Calculated properties

DFT (PBEsol) gives NbMo4 [Fmmm, No. 69] a computed bandgap energy of 0.0 eV. HSE03 gives a (010)-oriented surface of monoclinic ScOF [P21/c, No. 14] (7.7 Å film) a computed bandgap energy of 3.3 eV.